Calculations on monoclinic C₁₂H₁₅NO₅S (P2₁) with DFT-HSE06 yield a calculated electronic band gap of 5.44 eV.